DFT results

| Crystal | Symmetry | Functional | Compression modulus [GPa] |
|---|---|---|---|
| Sc4InAlGa2N8 | P2/m | GGA-PBEsol | 188 |
| W4TaMo3 | Pm, No. 6 | PET-OMat-S (machine-learned potential) | 258 |